According to PBEsol, orthorhombic Hf3Si3N8 (Imm2) has a hole mass (harmonic mean over directions) of 1.904 m_e.

At the PBEsol level, rhombohedral MnCoSn2O6 (R3) (+3% biaxial strain parallel to (0001)) (remark: not the ground state) shows a net moment of 0.80 μB/atom.

According to LDA, orthorhombic SrCaPI (Pmm2) has an energy of formation of -1.28 eV/atom.

According to GLLB-SC, trigonal ordered Ga0.125Al0.875N (P3m1) (under 3 GPa) has a calculated smallest direct gap of 5.444 eV.

At the PBE level, a 2D slab of InGe2SbS5 shows a mean electron mass of 0.21 m_e.

According to MEAM (force field), monoclinic Ni3Al4 (C2/m) (uniaxially strained by -2% along [010]) (remark: doubtful: it relaxed to a cell whose proportions differ from the given one's by over 8%) has an energy relative to the unstrained cell of 1.998 meV/atom and a uniaxial stress, positive in tension of -2.202 GPa.

According to PBEsol, tetragonal RhAl2 (P4/mmm) has a bulk modulus of 138 GPa.

At the PBEsol level, tetragonal Gd2AuSn4 (P-4m2) (uniaxially strained by -2.4% along [100]) shows a density of states within about 0.2 eV of the Fermi level of 0.516 states/eV per atom, a spin polarisation near the Fermi level of -19.77 %, a largest spin moment on one atom of 6.796 μB, an energy relative to the unstrained cell of 2.671 meV/atom and a uniaxial stress, positive in tension of -1.332 GPa.

According to PBE, a 2D slab of ordered In0.5Ga0.5Se0.5Te0.5 (biaxial strain ε_∥ = +2.4%) has a hole mass (harmonic mean over directions) of 0.209 m_e.

At the PET-OMAD-S (machine-learned potential) level, orthorhombic Co2NiSi6 (Immm) (under 10 GPa) shows a volume of 11.9 Å³/atom.

At the PBE level, monoclinic LiYO2 (+2.4% biaxial strain parallel to (001)) shows a longest distance from Li to its first shell of neighbours of 2.040 Å and a strain normal to the (001) plane of -2.060 %.

At the PBEsol level, VTaSi2 (Cmmm) (remark: doubtful: it includes the strain energy of another functional's geometry) shows an energy of formation of -0.31 eV/atom.